When the band of the Hf-O stretch of OH bonded to Hf (the 3rd highest in wavenumber of 3 such; 2 modes per cell) at the reacting site after the step O-HfCl(OH)2* + H2O → O-Hf(OH)3* + HCl (earlier: HfCl4 binds at O-H and loses Cl as HCl, then H2O replaces the grafted group's Cl with OH, releasing HCl (twice)) on α-cristobalite SiO2(101) with 4.9 single silanols per nm² (1.6 nm² cell) is calculated with r²SCAN+rVV10 (remark: not checked against measurements; the product may have lower forms; less sure, as it couples to atoms that were held), the infrared intensity (per cell, field normal to the surface) is 20 km/mol.